- Cu (111), bare, reaction [C6H4N3]* + Hf(NMe2)4 → NMe2* + [C6H4N3]Hf(NMe2)3* (Hf(NMe2)4 = tetrakis(dimethylamido)hafnium) at a full inhibitor layer of benzotriazole (bound by benzotriazole → C6H4N3* + ½ H2; 4.7 per nm²), less one molecule per cell,, 1.48 nm² supercell: rev-vdW-DF2//r²SCAN+rVV10 (remark: not checked against measurements; an unconfirmed saddle) transition-state energy relative to the separated reactants 1.78 eV, activation energy from the adsorbed state 2.32 eV
- amorphous SiO<sub>2</sub> with 4.1 OH/nm², reaction O-H* + Ru(acac)2(CO)2 → O-Ru(acac)(CO)2* + Hacac (Ru(acac)2(CO)2 = bis(acetylacetonato)dicarbonylruthenium) at a full inhibitor layer of (dimethylamino)trimethylsilane (bound by SiMe3(NMe2) + H* → SiC3H9* + C2H7N; 2.8 per nm²), less one molecule per cell,, 1.45 nm² supercell: ωB97M-V//r²SCAN+rVV10 (remark: not checked against measurements; one patch of a glass that a learned potential made; the slab has a lower form; the top may be a constrained point on the way into the layer) transition-state energy relative to the separated reactants 0.58 eV, TS energy on the inhibited surface relative to that on the uninhibited surface, each at its best site 0.81 eV
- a-Si<sub>4</sub>O<sub>5</sub>N<sub>2</sub>, reaction Si-O + H2O → Si-OH + H-O of one molecule with one Si-O bond, scission of a representative 1.62 Å bond, with 3 O and 1 N around the attacked silicon and 2 Si subtending 124° at the leaving oxygen: r²SCAN on r²SCAN+rVV10 geometries (remark: barely checked against measurements; a learned potential made the glass; probably about 0.2 eV too low, to judge by coupled cluster on molecules; the attacked bond doesn't fully break; a higher saddle may lie on the way) energy of the transition state with respect to the separated reactants (free molecule and glass) 1.54 eV, activation energy relative to the molecule's lowest-energy state next to the bond 1.88 eV
- amorphous HfO<sub>2</sub> with 6.7 OH/nm², reaction MoO2Cl2 → MoO2Cl* + Cl* at a full inhibitor layer of butanethiol (bound by BuSH + OH* → C4H9S* + H2O; 3.3 per nm²), 1.19 nm² supercell: r²SCAN+rVV10 (remark: not checked against measurements; from a constrained structure, not a true saddle; one patch of a glass that a learned potential made) transition-state energy relative to the separated reactants -0.73 eV, activation energy from the adsorbed state 0.51 eV, TS energy on the inhibited surface relative to that on the uninhibited surface, each at its best site 1.00 eV
- bare W(110), reaction HfCp(OMe)3 → Hf(C5H5)(OMe)2* + OMe* (HfCp(OMe)3 = (cyclopentadienyl)trimethoxohafnium) at a full inhibitor layer of (dimethylamino)trimethylsilane (bound by SiMe3(NMe2) → SiC5H14N* + ½ H2; 2.0 per nm²), 1.48 nm² cell: rev-vdW-DF2//r²SCAN+rVV10 (remark: not checked against measurements; from a constrained structure, not a true saddle; its electronic state is in doubt; the inhibitors move aside, over an unknown barrier) transition-state energy relative to the separated reactants 1.47 eV, activation energy from the adsorbed state 2.06 eV, TS energy on the inhibited surface relative to that on the uninhibited surface, each at its best site 4.24 eV
- Mo (110), bare, reaction [C5H14NSi]* + GaMe3 → Me* + [C5H14NSi]GaMe2* (GaMe3 = trimethylgallium) at a full inhibitor layer of (dimethylamino)trimethylsilane (bound by SiMe3(NMe2) → SiC5H14N* + ½ H2; 2.0 per nm²), 1.54 nm² supercell: rev-vdW-DF2//r²SCAN+rVV10 (remark: not checked against measurements; from a constrained structure, not a true saddle) transition-state energy relative to the separated reactants 0.36 eV, activation energy from the adsorbed state 0.71 eV
- organosilicate glass (SiCOH) in porous form (methyl:Si = 2:3, cell formula Si<sub>27</sub>C<sub>18</sub>O<sub>45</sub>H<sub>54</sub>), reaction Si-CH3 + HF → Si-F + CH4 of one molecule with one Si-CH3 bond, site-averaged over 3 representative bonds: rev-vdW-DF2 on r²SCAN+rVV10 geometries (remark: barely checked against measurements; the glass is a bond-switching model; probably about 0.2 eV too low, to judge by coupled cluster on molecules) energy of the transition state with respect to the separated reactants (free molecule and glass) 1.45 eV, activation energy relative to the molecule's lowest-energy state next to the bond 1.81 eV
- Ru (0001), bare, reaction [C2H3O2]* + Ru(EtCp)(dmpd) → dmpd* + [C2H3O2]Ru(EtCp)* (Ru(EtCp)(dmpd) = (2,4-dimethylpentadienyl)(ethylcyclopentadienyl)ruthenium) at a full inhibitor layer of acetic acid (bound by AcOH → C2H3O2* + ½ H2; 7.6 per nm²), less one molecule per cell,, 1.57 nm² supercell: optB88-vdW//r²SCAN+rVV10 (remark: not checked against measurements; from a constrained structure, not a true saddle) transition-state energy relative to the separated reactants 4.12 eV, activation energy from the adsorbed state 4.84 eV
- amorphous Al2O3 with 7.2 OH per nm², reaction O-H* + Mo(NtBu)2(NMe2)2 → O-Mo(NtBu)2(NMe2)* + HNMe2 (Mo(NtBu)2(NMe2)2 = bis(tert-butylimido)bis(dimethylamido)molybdenum) at a full inhibitor layer of acetylacetone (enol) (bound by Hacac + OH* → C5H7O2* + H2O; 3.6 per nm²), 1.11 nm² cell: ωB97M-V//r²SCAN+rVV10 (remark: not checked against measurements; a surface atom is drawn up, over an unknown barrier; an unconfirmed saddle; one patch of a glass that a learned potential made; the slab has a lower form) transition-state energy relative to the separated reactants 0.66 eV, TS energy on the inhibited surface relative to that on the uninhibited surface, each at its best site 1.91 eV
- a-Si<sub>3</sub>N<sub>4</sub>, reaction Si-N + H2 → Si-H + H-N of one molecule with one Si-N bond, site-averaged over 3 representative bonds: PBE0-D3(BJ) on r²SCAN+rVV10 geometries (remark: barely checked against measurements; a learned potential made the glass; probably about 0.2 eV too low, to judge by coupled cluster on molecules; many such bonds gave no path; at some sites the attacked bond doesn't fully break) energy of the transition state with respect to the separated reactants (free molecule and glass) 2.17 eV, activation energy relative to the molecule's lowest-energy state next to the bond 1.37 eV
- clean (100) surface of TiN, reaction Mo(PhEt)2 → Mo(PhEt)* + PhEt* (Mo(PhEt)2 = bis(ethylbenzene)molybdenum) at a full inhibitor layer of acetic acid (bound by AcOH → C2H3O2* + ½ H2; 5.6 per nm²), 1.78 nm² supercell: optB88-vdW//r²SCAN+rVV10 (remark: not checked against measurements; from a constrained structure, not a true saddle; its electronic state is in doubt) transition-state energy relative to the separated reactants 6.16 eV, activation energy from the adsorbed state 6.90 eV, TS energy on the inhibited surface relative to that on the uninhibited surface, each at its best site 6.33 eV
- hydrogenated amorphous silicon-carbon alloy (a-SiC:H) with 42 at.% H (model composition Si<sub>40</sub>C<sub>44</sub>H<sub>60</sub>), reaction Si-H + NH3 → Si-NH2 + H2 of one molecule with one Si-H bond, one representative scissile bond of 1.49 Å, first coordination shells: 2 H and 2 C around the attacked Si, 1 Si around the leaving H: rev-vdW-DF2 on r²SCAN+rVV10 geometries (remark: barely checked against measurements; the glass is a bond-switching model; probably about 0.2 eV too low, to judge by coupled cluster on molecules) energy of the transition state with respect to the separated reactants (free molecule and glass) 1.96 eV, activation energy relative to the molecule's lowest-energy state next to the bond 1.95 eV
- Cu<sub>2</sub>O(100) with 5.6×10¹⁴ cm⁻² bridging OH (copper native oxide model), reaction [C4H9O3P]H* + HfCl4 → [C4H9O3P]HfCl3* + HCl at a full inhibitor layer of butylphosphonic acid (bound by BuPO3H2 + OH* → PC4H10O3* + H2O; 5.6 per nm²), 1.43 nm² supercell: rev-vdW-DF2//r²SCAN+rVV10 (remark: not checked against measurements; from a constrained structure, not a true saddle) transition-state energy relative to the separated reactants 4.29 eV, activation energy from the adsorbed state 4.56 eV
- phosphosilicate glass with one P to eight Si (modelled as Si32P4O74), reaction P-O + H2O → P-OH + H-O of one molecule with one P-O bond, lowest found in a search over such bonds: r²SCAN on r²SCAN+rVV10 geometries (remark: barely checked against measurements; the glass is a bond-switching model; probably about 0.2 eV too low, to judge by coupled cluster on molecules; a higher saddle may lie on the way; the H passes by way of another atom) energy of the transition state with respect to the separated reactants (free molecule and glass) 0.90 eV
- hydroxylated m-ZrO<sub>2</sub>(-111) with 4.5 bridging OH/nm², reaction O-H* + Hf(NMe2)4 → O-Hf(NMe2)3* + HNMe2 (Hf(NMe2)4 = tetrakis(dimethylamido)hafnium) at a full inhibitor layer of ethanol (bound by EtOH + OH* → C2H5O* + H2O; 4.5 per nm²), less one molecule per cell,, 1.33 nm² supercell: HSE06-D3(BJ)//r²SCAN+rVV10 (remark: not checked against measurements) transition-state energy relative to the separated reactants -1.19 eV, activation energy from the adsorbed state 0.07 eV, TS energy on the inhibited surface relative to that on the uninhibited surface, each at its best site 1.52 eV, reaction energy with the products still adsorbed, referenced to the separated reactants -2.22 eV, ΔE, separated reactants → separated products -1.49 eV
- amorphous silicon nitride with excess silicon and 13 at.% incorporated H (SiN:H, simulated as Si<sub>52</sub>N<sub>56</sub>H<sub>16</sub>), reaction Si-N + H2O → Si-OH + H-N of one molecule with one Si-N bond, at one 1.78 Å bond selected for its low-energy transition state, attacked Si coordinated to 3 N and 1 Si, leaving N to 3 Si at 103° and 113° to that bond: PBE0-D3(BJ) on r²SCAN+rVV10 geometries (remark: barely checked against measurements; the glass is a bond-switching model; probably about 0.2 eV too low, to judge by coupled cluster on molecules) energy of the transition state with respect to the separated reactants (free molecule and glass) -0.15 eV, activation energy relative to the molecule's lowest-energy state next to the bond 0.43 eV